First-principles data

Calculations on Cd5OTe4 (I-4m2) (-1.2% uniaxial strain parallel to [001]) with DFT-r2SCAN yield a mean transverse strain of 0.425 %.
Calculations on MnFe3Co2Pd4 (Pmm2) with PET-OMat-S (machine-learned potential) yield a formation energy of 0.02 eV per atom.
With DFT-r2SCAN, we obtain for Sr4In3AuN4 (I4mm) (-0.75% biaxial strain in the (001) plane) a volume of 19.9 Å³ per atom.
Calculations on PtSn2 (I4/mcm) with DFT-r2SCAN yield a formation energy of -0.26 eV per atom.